DFT results

formula  space group  method  harmonic average of the effective mass of holes over crystal directions [m0]
GaAlN2  P3m1  LDA  0.667